Cu2 Pb1 Te4 Zn1 (space group I-42m) by r2SCAN (remark: metallic, and in good metals electrons carry most of the heat; the lattice part leaves out scattering by electrons, so may be too high) -> frequency of the lowest Γ-point optical mode (negative values denote imaginary frequencies) 46.89 cm^-1, lattice thermal conductivity (κ_xx + κ_yy + κ_zz)/3 at room temperature 5.970 W/m·K, κ_ph(300 K) perpendicular to the c axis 6.298 W/m·K, lattice contribution to the c-axis thermal conductivity at room temperature 5.314 W/m·K, average κ_L at room temperature (isotopically pure) 6.062 W/m·K
Co4 Nb1 Sc1 (space group F-43m), (110) biaxial strain, ε = -1% by r2SCAN -> frequency of the lowest Γ-point optical mode (negative values denote imaginary frequencies) 84.17 cm^-1
Cd1 Hg1 Se1 Te1 (space group P3m1) by Stillinger-Weber (force field) -> frequency of the lowest Γ-point optical mode (negative values denote imaginary frequencies) 32.92 cm^-1
SnC (space group P42/mnm) by r2SCAN -> frequency of the lowest Γ-point optical mode (negative values denote imaginary frequencies) 51.65 cm^-1, lattice thermal conductivity (κ_xx + κ_yy + κ_zz)/3 at room temperature 121.7 W/m·K, κ_ph(300 K) perpendicular to the c axis 108.3 W/m·K, lattice contribution to the c-axis thermal conductivity at room temperature 148.6 W/m·K, average κ_L at room temperature (isotopically pure) 159.4 W/m·K
Gd1 O2 Sc1 (space group R-3m), at 8 GPa by MACE-MPA-0 (machine-learned potential) -> frequency of the lowest Γ-point optical mode (negative values denote imaginary frequencies) 121.6 cm^-1
As2 Cs1 Mg4 P1 (space group P4/mmm), (100) biaxial strain, ε = -1% by LDA -> frequency of the lowest Γ-point optical mode (negative values denote imaginary frequencies) 50.07 cm^-1
Ge3 S5 Se1 (space group Cm) by r2SCAN+D3(BJ) -> frequency of the lowest Γ-point optical mode (negative values denote imaginary frequencies) 75.42 cm^-1
S2 Sc2 Te1 (space group Immm), (100) biaxial strain, ε = +1.5% by r2SCAN -> frequency of the lowest Γ-point optical mode (negative values denote imaginary frequencies) 54.86 cm^-1, one-third of the trace of the high-frequency dielectric tensor 8.581, isotropically averaged refractive index n(λ → ∞) 2.929
Al1 Ir1 Nb1 Ti1 (space group F-43m), in the unit cell of NbIrCuAl by HSE06 -> frequency of the lowest Γ-point optical mode (negative values denote imaginary frequencies) 201.5 cm^-1
Ni1 Ru2 Y3 (space group P4/mmm), (110) biaxial strain, ε = +2% by SevenNet-0 (machine-learned potential) -> frequency of the lowest Γ-point optical mode (negative values denote imaginary frequencies) 54.39 cm^-1
In1 Ru2 Y3 (space group P4/mmm), (110) biaxial strain, ε = +1% by PBEsol -> frequency of the lowest Γ-point optical mode (negative values denote imaginary frequencies) 61.66 cm^-1
β-Si3N4, shear strain of +3.38% between the [0001] and [11-20] directions by GFN1-xTB (tight binding) -> frequency of the lowest Γ-point optical mode (negative values denote imaginary frequencies) 146.3 cm^-1